Computed values

At the B3LYP-D4/C-PCM with 12 explicit outer waters level, aqueous-phase [Ca(H$_2$PO$_4$)(H$_2$O)$_7$]+ (dodecahedral, singlet, ligand bound by 1 phosphoryl O, protonated at phosphoryl O ×2; ligand, in any protonation state: phosphate) shows a mean calcium–phosphoryl oxygen bond length of 2.330 Å, a mean Ca–O(water) bond distance of 2.544 Å, a number of hydrogen bonds accepted from the solute by outer-shell water molecules of 12 and a number of hydrogen bonds accepted from outer-sphere water molecules of 7.